Within transition-state theory on ωB97M-V//r2SCAN+rVV10, Mo(CO)6 adsorbed on aminated monoclinic HfO2(001) with 3.8 × 10¹⁴ cm⁻² bridging NH2 and 3.8 × 10¹⁴ cm⁻² bridging OH (supercell area of 1.06 nm²) (remark: not checked against measurements; the slab has a lower form) is found to have an Arrhenius activation energy for molecular desorption (250 °C) of 0.59 eV, a lg(k_des/s⁻¹), molecular desorption, T = 150 °C of 9.8, a lg(k_des/s⁻¹), molecular desorption, T = 250 °C of 11.2, a lg(k_des/s⁻¹), molecular desorption, T = 350 °C of 12.1 and a lg(k_des/s⁻¹), molecular desorption, T = 450 °C of 12.7.